| Compound | Symmetry | Theory | Modulus of rigidity (G) [GPa] | Young's modulus [GPa] |
|---|---|---|---|---|
| tetragonal Ba3HgTe3 | P4/nmm, no. 129 | r2SCAN+rVV10 | 13 | 35 |
| hexagonal BaAs | P-62m, no. 189 | DFT-r2SCAN | 18 | 46 |
| orthorhombic Sr2Am2O5 | Cmcm, no. 63 | DFT-r2SCAN | 36 | 97 |
| hexagonal vanadium digermanide | P6222, no. 180 | r2SCAN+rVV10 | 118 | 280 |
| trigonal Ba2Y8Fe13 | P-3m1, no. 164 | DFT-r2SCAN | 17 | 44 |
| trigonal Ca2CdO3 | P-3m1, no. 164 | r2SCAN+rVV10 | 68 | 174 |
| As2S5 | Fdd2 | r2SCAN+rVV10 | 7 | 17 |
| tetragonal Mg2FeCo5As2 | P4/mbm, no. 127 | DFT-r2SCAN | 58 | 152 |
| Ba3WO6 | P21/c | DFT-r2SCAN | 32 | 87 |
| Zr2NbGe2 | Cmmm | DFT-r2SCAN | 73 | 188 |
| orthorhombic KZn4P3 | Cmcm, no. 63 | DFT-r2SCAN | 37 | 92 |
| Sr2MgSi2 | P4/mbm | DFT-r2SCAN | 30 | 72 |